Si11C (P3m1) by r2SCAN → lowest optical phonon at the zone centre (negative if imaginary) 72.61 cm⁻¹
B3AlP3As (Amm2) by HSE06 → lowest optical phonon at the zone centre (negative if imaginary) 79.04 cm⁻¹
TaNbSi2As2 (P4mm) by PBEsol → lowest optical phonon at the zone centre (negative if imaginary) 99.08 cm⁻¹, resistivity from phonons at 300 K (in the basal plane) 40.08 μΩ cm, resistivity from phonons at 300 K (along c) 46.13 μΩ cm, electron-phonon coupling constant λ 0.186, electrons' mean free path at 300 K 10.94 nm
rock-salt TaC, +1.5% [111] uniaxial strain by N12 → lowest optical phonon at the zone centre (negative if imaginary) 583.7 cm⁻¹
AlAgO2 (P6_3/mmc), (0001) in-plane biaxial strain of +1% by r2SCAN → lowest optical phonon at the zone centre (negative if imaginary) 47.79 cm⁻¹, mean lattice thermal conductivity at 300 K 37.11 W/(m K), lattice thermal conductivity across the c axis at 300 K 38.65 W/(m K), lattice thermal conductivity along the c axis at 300 K 34.02 W/(m K), mean lattice thermal conductivity at 300 K with a single isotope of each element 37.56 W/(m K)
CaPdAl6 (P4/mmm), -2.4% biaxial strain in the (001) plane, other dimensions held by HSE06 → lowest optical phonon at the zone centre (negative if imaginary) 121.6 cm⁻¹
zinc-blende BP (F-43m), shear strain of +4.5% between the [001] and [110] directions by PBEsol → lowest optical phonon at the zone centre (negative if imaginary) 785.9 cm⁻¹, mean electronic relative permittivity 9.389, mean lattice thermal conductivity at 300 K 469.3 W/(m K), mean lattice thermal conductivity at 300 K with a single isotope of each element 528.8 W/(m K), long-wavelength refractive index (mean over directions) 3.064 [measured: unstrained BP (F-43m): electronic permittivity = 7.8 (300 K), refractive index = 3.1 (at 589 nm); unstrained BP (zincblende, F-43m): thermal conductivity = 4.6 W/(cm K)]
Ga4AsSb3 (P3m1) by PET-OMat-S (machine-learned potential) → lowest optical phonon at the zone centre (negative if imaginary) 35.98 cm⁻¹
Zr2Au3 (P4/nmm) by PBEsol → lowest optical phonon at the zone centre (negative if imaginary) 43.40 cm⁻¹
PtS (P4_2/m), -4.5% [110] uniaxial strain by GFN1-xTB (tight binding) → lowest optical phonon at the zone centre (negative if imaginary) 56.68 cm⁻¹
GaCu3Zr2 (R-3m) by PBEsol → lowest optical phonon at the zone centre (negative if imaginary) 112.6 cm⁻¹
Ti3TaSi2Ge2 (Pm) by SevenNet-0 (machine-learned potential) → lowest optical phonon at the zone centre (negative if imaginary) 84.69 cm⁻¹
In4Sb3Bi (P-43m) by BEEF-vdW → lowest optical phonon at the zone centre (negative if imaginary) 28.76 cm⁻¹
Ag2CdZn3AlGaS8 (P1) by PBEsol → lowest optical phonon at the zone centre (negative if imaginary) 43.52 cm⁻¹, mean electronic relative permittivity 6.372, long-wavelength refractive index (mean over directions) 2.524
GaAsSiO (P4/nmm), same cell size and shape as CrAsSiO by PBEsol → lowest optical phonon at the zone centre (negative if imaginary) -76.71 cm⁻¹
CoNiO2 (R-3m), (0001) in-plane biaxial strain of +3.6%, no out-of-plane cell relaxation by PBEsol → lowest optical phonon at the zone centre (negative if imaginary) 187.1 cm⁻¹
Au3Ti2Mg (P4/mmm) by HSE06 → lowest optical phonon at the zone centre (negative if imaginary) 57.88 cm⁻¹
AlGaO3 (P2_1/m) by MACE-MPA-0 (machine-learned potential) → lowest optical phonon at the zone centre (negative if imaginary) 104.7 cm⁻¹
Ca2AuP (Fm-3m) by PBEsol → lowest optical phonon at the zone centre (negative if imaginary) 81.81 cm⁻¹
In6PSb5 (C222), shear strain of +6.75% between the [100] and [010] directions by PET-MAD-S 1.6+D3(BJ) (machine-learned potential) → lowest optical phonon at the zone centre (negative if imaginary) 40.26 cm⁻¹
Zn9Li (P4/mmm) by PBEsol → lowest optical phonon at the zone centre (negative if imaginary) 24.15 cm⁻¹
AlGa4N5 (I-4m2), same cell size and shape as In4AlN5 by PET-MAD-S 1.6 (machine-learned potential) → lowest optical phonon at the zone centre (negative if imaginary) 99.06 cm⁻¹
CdMgK2As2 (P-4m2) by PBEsol → lowest optical phonon at the zone centre (negative if imaginary) 84.38 cm⁻¹
Na2KP (Pmmn) by r2SCAN → lowest optical phonon at the zone centre (negative if imaginary) 52.15 cm⁻¹
Rb4ClBr3 (Pm-3m), uniaxially strained by +2.4% along [110], zero transverse strain by PBEsol+D3(BJ) → lowest optical phonon at the zone centre (negative if imaginary) 25.60 cm⁻¹
θ-Al2O3 (C2/m), -1.5% [010] uniaxial strain by r2SCAN → lowest optical phonon at the zone centre (negative if imaginary) 193.2 cm⁻¹, mean electronic relative permittivity 2.967, long-wavelength refractive index (mean over directions) 1.722 [measured: unstrained Al2O3 (phase not stated): electronic permittivity = 3.13, refractive index = 1.77 (artificial alumina, 99.98% pure)]
YC2 (P6/mmm), same cell size and shape as YB2 by MACE-MPA-0 (machine-learned potential) → lowest optical phonon at the zone centre (negative if imaginary) -314.2 cm⁻¹
AuGePSe (R3m) by PBEsol → lowest optical phonon at the zone centre (negative if imaginary) 24.65 cm⁻¹
CuIrMg4 (I422) by HSE06 → lowest optical phonon at the zone centre (negative if imaginary) 96.03 cm⁻¹
BeMg3Te4 (Cm), -1% uniaxial strain along [010] by PBEsol → lowest optical phonon at the zone centre (negative if imaginary) 36.13 cm⁻¹, mean electronic relative permittivity 6.167, long-wavelength refractive index (mean over directions) 2.483
L12 PtFe3, (110) in-plane biaxial strain of +2.4% by HSE06 → lowest optical phonon at the zone centre (negative if imaginary) 89.39 cm⁻¹
ZnBe3Te4 (P-43m) by HSE06 → lowest optical phonon at the zone centre (negative if imaginary) 80.91 cm⁻¹